{"compound": "Mg2Au4CuSn", "space_group": "R-3m", "system": "neutral Au vacancy (14-fold site), 32-atom cell", "method": "DFT-PBEsol", "density of states within about 0.4 eV of the Fermi level [states/eV per atom]": 0.292}
{"compound": "Rh₇Ni", "space_group": "Fm-3m, no. 225", "system": "neutral vacancy on the Ni sublattice, 32-atom cell", "method": "AM05", "density of states within about 0.4 eV of the Fermi level [states/eV per atom]": 1.479, "spin polarisation near the Fermi level [%]": -3.58, "net spin moment of the cell [μB]": 7.131, "largest spin moment on one atom [μB]": 0.847}
{"compound": "IrSn2", "space_group": "Fm-3m", "system": "Pd substituting for Ir, 1 in 8", "method": "optB88-vdW", "density of states within about 0.4 eV of the Fermi level [states/eV per atom]": 0.419}
{"compound": "MgAu₃Cu", "space_group": "C2/c, no. 15", "system": "substitutional Li impurity at the Mg site, 1 in 6", "method": "r2SCAN+rVV10", "density of states within about 0.4 eV of the Fermi level [states/eV per atom]": 0.277}